Calculations on ZrO2:(Zn,Mo) in the polar Pca2₁ phase, on 3.12% and 3.12% of cation sites respectively (zero pressure, single Zr30ZnMoO64 SQS realization, uniform (no nucleation or domain walls) switching through the tetragonal phase) with LDA (remark: not checked against measurements) yield a switching barrier of 27.4 meV per formula unit, an energy of the reversed state relative to the start, with the dopants left in place of -0.6 meV per formula unit and a spontaneous polarization (half the charge switched along c) of 55.8 μC/cm².
Calculations on the etch step (*N)2(*NH)SiH + HF(g) + HF(g) → (*N)2(*NH)SiF + HF(g) + H2(g) (HF replacing H, with a second HF as the proton's relay) on β-Si3N4(0001) surface with 6.0 Si-H and 6.0 NH groups per nm² (simulation cell of 1.50 nm²) with r²SCAN+rVV10 (remark: this method missed its lab check on barriers) yield an activation barrier (from the adsorbed state) of 1.61 eV, a transition-state energy (relative to the separated reactants) of 0.56 eV and a reverse barrier (from the adsorbed products) of 2.64 eV.
Calculations on a surface Zr atom (bonded to 7 O, and to O of the adsorbate; 1.4 Å below the adsorbate-free surface's top heavy atom) beside reacted SiMe3(OMe) (split into C3H9Si (on O) and CH3O (on Zr)) on bare, unpassivated (-111) surface of the monoclinic polymorph of ZrO2 (surface concentration Γ = 0.75 nm⁻²) with PBEsol ΔSCF on r²SCAN+rVV10 geometries (remark: its lab check passed, but had no case like this; its calibration, in a metal, may not carry over; other products may be lower; less sure for a transition metal in a compound) yield a core-level Zr 3d5/2 binding energy (from the vacuum level of the adsorbate-free surface, calibrated to one measured line) of 186.14 eV.
Calculations on an Al atom (bonded to 3 O at 1.86 to 1.89 Å and 1 Zr at 3.15 Å; 1.7 Å from the defect's centre; 1.6 Å into the amorphous Al2O3 from the interface) at an O vacancy (charge 0; 0.1 Å into the amorphous Al2O3 from the interface) in a stack of a-ZrO2/a-Al2O3 stack with r²SCAN ΔSCF on HSE06 geometries (remark: atoms' shifts narrowly missed their lab check; one small model of the interface; the frozen core made Al's shifts 12% off in test molecules) yield a core-level Al 2p binding-energy shift (relative to the same atom without the defect) of -1.29 eV.